Simulation summary

InGaAlN3 (space group Cm), +3.38% [001]/[010] shear strain
functional: PBE
mean electron mass: 0.13 m_e

scheelite-type ZrSiO4, (100) in-plane biaxial strain of +1%
functional: r2SCAN
remark: doubtful
mean electron mass: 3.77 m_e

GeSi9 (space group Cm), at 6 GPa
functional: GFN1-xTB (tight binding)
remark: doubtful
mean electron mass: 0.34 m_e

ordered Hf0.25Zr0.75O2 (space group P-4m2), uniaxial [001] strain of +3.6%
functional: PBEsol
mean electron mass: 0.94 m_e

ordered GeSe0.5Te0.5, freestanding sheet, -1% in-plane uniaxial strain perpendicular to the shortest lattice vector
functional: GLLB-SC
remark: doubtful
mean electron mass: 0.55 m_e

YTaO4 (space group P21)
functional: PBE
mean electron mass: 1.48 m_e

SiO2 (space group P6322), (0001) in-plane biaxial strain of +1.2%
functional: PBEsol
mean electron mass: 0.57 m_e
experimental value: SiO2 (amorphous): electron mass = 0.5 m_e (film, tunnelling effective mass, thermally grown thin oxide, Fowler-Nordheim tunnelling)

ordered W0.5Mo0.5S2, freestanding sheet, biaxial strain ε_∥ = -1.5%
functional: PBEsol
mean electron mass: 0.64 m_e

InAlO3 (space group Cm)
functional: revPBE+D3
mean electron mass: 0.25 m_e

In2AlGaO6 (space group R3), -2% biaxial strain in the (0001) plane
functional: PBE
mean electron mass: 0.23 m_e

α-Si3N4 (space group P31c), (0001) in-plane biaxial strain of -1%
functional: PBE
mean electron mass: 0.70 m_e
experimental value: Si3N4 (amorphous): electron mass = 0.5 m_e (film, approximate value)

AlNbC2 (space group P63mc)
functional: LDA
remark: doubtful: the gap is so narrow that the bands may be inverted
mean electron mass: 0.35 m_e

ordered In0.75Ga0.125Al0.125N (space group P3m1), ε_biax = +3% in the (0001) plane, all other strains zero
functional: LDA
remark: doubtful: the gap is so narrow that the bands may be inverted
mean electron mass: 0.04 m_e

ZB InP, uniaxial [111] strain of +1%
functional: r2SCAN+rVV10
mean electron mass: 0.08 m_e
experimental value: unstrained InP (F-43m): electron mass = 0.077 m_e (at Γ)

YGaAl2N4 (space group P-42m)
functional: TPSS
mean electron mass: 0.23 m_e

AlZr2NbO8 (space group I-4), uniaxial [001] strain of -1%
functional: PBEsol
mean electron mass: 1.32 m_e